Within DFT-LDA, Au2BiK4P (space group Amm2, #38) (remark: doubtful: it includes the strain energy of another functional's geometry) is found to have a heat of formation of -0.44 eV per atom.

InBi2Se4 (space group R-3m) was studied in optB88-vdW, where its density of states within about 0.2 eV of the Fermi energy equals 0.612 states/eV per atom, its modulus of rigidity (Hill average) equals 15.62 GPa, its isotropic Young's modulus in the Voigt–Reuss–Hill (VRH) scheme equals 41.13 GPa, its elastic tensor component C11 equals 66.06 GPa, its elastic tensor component C12 equals 29.01 GPa and its elastic tensor component C13 equals 27.78 GPa.

Within HSE06 hybrid DFT, AlO4W (space group C2/m, #12) (+2.4% biaxial strain parallel to (001)) is found to have a maximum first-shell Al–neighbour separation r_max of 1.938 Å and a relative change in the (001) interplanar spacing of -2.240 %.

Within HSE06 hybrid DFT, UNiSn2 (space group P4/nmm) (remark: not the ground state) is found to have a calculated energy gap of 0.00 eV.